tantalum vanadium oxide (Ta3VO10) (space group Amm2, No. 38) by GGA-PBEsol → average volume per atom 16.3 Å^3/atom